Simulation summary

(010)-oriented CuIrS2 surface [#11], 12.5-Å-thick slab | HSE12 | ionization potential: 5.94 eV
CaNi2O8P2 [#148], Sr_Ca center, site fraction 1/4 | r²SCAN | ΔE_sub: -0.68 eV
(010)-oriented GaNiPt4 surface [#65], 11.1-Å-thick slab | BLYP | total magnetic moment per atom: 0.20 μB/atom
Sr2La2O5 [Cmce], Hf substituting for La, 1 in 8 | N12-SX | computed largest gap near E_F: 3.366 eV | computed E_LUMO − E_HOMO: 1.365 eV | net magnetic moment of the simulation cell (spin only): 1 Bohr magnetons | maximum spin magnetic moment on a single atom: 0.273 Bohr magnetons
(10-10)-oriented Al6La2Pd surface [#164], 15.7-Å-thick slab | TASK | electronic DOS in a window of about ±0.2 eV centered on the Fermi energy: 0.474 states/eV per atom
In3N2Y9 [#164], Sn_In center (site 2 of 2), site fraction 1/6 | r²SCAN | electronic DOS in a window of about ±0.4 eV centered on the Fermi energy: 0.721 states/eV per atom
Nb2Sn3Zr3 [#193], Cd_Sn center, site fraction 1/12 | GGA-PBEsol | electronic DOS in a window of about ±0.4 eV centered on the Fermi energy: 0.675 states/eV per atom
HfMg2N4Zr [#10], Ga_Mg center (site 1 of 2), site fraction 1/8 | r²SCAN | ΔE_sub: 2.95 eV
SrPo [Fm-3m], (001) surface, 6.8 Å film | HSE | computed energy gap: 2.66 eV
AlCTa2 [#63] | HSE | electronic DOS in a window of about ±0.4 eV centered on the Fermi energy: 0.282 states/eV per atom
(010)-oriented Al2Te3 surface [#9], 19.0-Å-thick slab | sX-LDA | computed energy gap: 1.42 eV; vs expt.: bulk Al2Te3 (hexagonal, P63mc): band gap 2.3 eV
(100)-oriented Al3GaInP5 surface [#44], 3.9-Å-thick slab | optPBE-vdW | ionization potential: 5.75 eV
AsGaIn7P7 [#6], neutral V_In center (site 6 of 7), supercell size: 32 atoms | r²SCAN | mean outward relaxation of the nearest neighbours around the defect: -0.146 angstrom | displacement d_max of the most displaced host atom: 0.176 angstrom
AlC2RuZr4 [#187], N_C center, site fraction 1/8 | HSE (remark: doubtful: the cells may differ in a second way, such as a distortion that only some of them made, so their differences needn't come from the stated change) | electronic DOS in a window of about ±0.4 eV centered on the Fermi energy: 0.387 states/eV per atom
Li2O6TeTi [#146], Mn_Li center (3-fold site), site fraction 1/8 | r2SCAN+rVV10 | ΔE_sub: 1.55 eV
NiV [#129] | GGA-PBEsol | K_0: 225 GPa